Simulation summary

We ran PBEsol on Co3Ni (P63/mmc, no. 194) (partner: Al(001), face: (1 0 0)) and found that its PBEsol work of adhesion W_ad of the interface with Al(001) is 3.64 J/m^2, its wetting ratio with the aluminum (001) surface calculated using the PBEsol functional is 1.68 and its PBEsol interfacial energy with Al(001) is 0.11 J/m^2.